At the r2SCAN meta-GGA level, tetragonal BeCdSn2P4 in No. 82 shows a P-site V_zz of -6.97 ×10²¹ V/m² and a P quadrupolar asymmetry parameter η_Q of 0.75.